Computed values

CuAu-ordered InGaP2 in P-4m2, no. 115 by HSEsol => net spin moment 0.00 μB/atom
Ni3Pt7 in C2/m by DFT (r2SCAN) => V/N 14.1 Å³/atom
trigonal Ga2 Y3 Zn1 in P-3m1, no. 164 by DFT (r2SCAN) => V/N 22.6 Å³/atom
orthorhombic Mn1 N3 Zr2 in Immm, no. 71, NSP calculation by DFT (r2SCAN) => ΔEf -1.37 eV/atom
monoclinic Bi16 Ge16 Ir1 Te47 in Cm, no. 8 by r2SCAN+rVV10 => ΔEf -0.16 eV/atom
monoclinic Mo1 N2 Y1 in C2/m, no. 12 by DFT (r2SCAN) => crystallographic density Dx 7.46 g/cm3, E_hull (compound itself excluded from the hull) 174 meV/atom, atomisation energy per atom 5.97 eV/atom, total DOS at the Fermi energy 0.17 per eV per atom
(10-13) trigonal Cu1 In3 Sm2 surface in P3m1, no. 156 by DFT (r2SCAN) => E_surf 1.10 J m-2
(-3 2 1) triclinic Ni7 Ta3 surface in P-1, no. 2, NSP calculation by DFT (r2SCAN) => E_surf 2.66 J m-2
tetragonal Ga3 Sr5 in I4/mcm, no. 140 by DFT (r2SCAN) => crystallographic density Dx 3.79 g/cm3, E_hull (compound itself excluded from the hull) 12 meV/atom, atomisation energy per atom 2.56 eV/atom, total DOS at the Fermi energy 0.57 per eV per atom
tetragonal Ge1 Hf3 O8 in I-42m, no. 121, gap: HSE06, wavelength: 589, thickness: 500 by r2SCAN with independent particles and HSE06's gap, at long wavelengths => static refractive index in the independent-particle approximation 2.05, static birefringence Δn (IPA) 0.063
ZrGeO4 in I41/a, (001) surface by band alignment in G0W0 (on r2SCAN's bands) => ionization energy (G0W0) 9.19 eV, G0W0 electron affinity of the most stable surface 2.85 eV
ZnN2H4Te in P21 by the RPA on parting layers (on PBEsol's orbitals, with r2SCAN+rVV10's spacing and relaxation) => exfoliation energy in the random phase approximation 18.4 meV Å⁻²